Crystal	Case	Functional	Remark	Core-level C 1s binding-energy shift (relative to C bonded to N and 3 C in gaseous Mo(NtBu)2(NMe2)2) [eV]
non-crystalline SiO₂ carrying 4.1 OH per nm² of surface	C atom (in C8H18MoN2; bonded to N and 3 C; C-N 1.45 Å, C-C 1.53 Å) of the adsorbed product of the step O-H* + O-Mo(NtBu)2(NMe2)* → (O)2Mo(NtBu)2* + HNMe2 (earlier: Mo(NtBu)2(NMe2)2 binds at O-H and loses NMe2 as HNMe2), surface coverage 0.69 nm⁻²	HSE06 ΔSCF on r²SCAN+rVV10 geometries	not checked against measurements; one small patch, and a learned potential made the glass; the surface is metastable, as it has a lower form; the product may have lower forms	0.20